Calculations on a near-interface O vacancy with added SH, for a-SiO₂ on a-InGaZnO₄ (distance from interface 1 into the amorphous InGaZnO₄: 0.8 Å) with r2SCAN (remark: one site in one model; shallow levels aren't counted; the passivant doesn't stay bonded at the defect; includes a wider rearrangement of the stack; a more oxidized form may be more stable) yield a q(E_F = E_VBM), a-InGaZnO₄ of 6 e and a stable charge state at the CBM of amorphous InGaZnO₄ of 1 e.
With HSE06, we obtain for Zn_Al near the a-Al₂O₃/a-InGaZnO₄ interface (within a-Al₂O₃, 0.9 Å beyond interface 1, first shell of 4 O) (remark: one site in one model; shallow levels aren't counted; includes a wider rearrangement of the stack) a q(E_F = E_VBM), a-InGaZnO₄ of 1 e and a stable charge state at the CBM of amorphous InGaZnO₄ of -1 e.